When a surface Al atom (bonded to 3 N, and to O of the adsorbate; level with the adsorbate-free surface's top heavy atom; Al-N 1.78 to 1.90 Å, Al-adsorbate O 1.87 Å; one of 2 alike) beside reacted dicobalt hexacarbonyl tert-butylacetylene (rearranged) on bare, unpassivated (101̄0) AlN (coverage 0.59 per nm²) is calculated with r2SCAN on r2SCAN+rVV10 geometries (remark: other products may be lower), the Bader charge of Al (ground state) is 2.41 e, the Bader charge of Al (with the core hole, counting its charge) is 2.72 e and the range of the initial-state Al 2p3/2 shifts over the like atoms (highest less lowest) is 0.05 eV.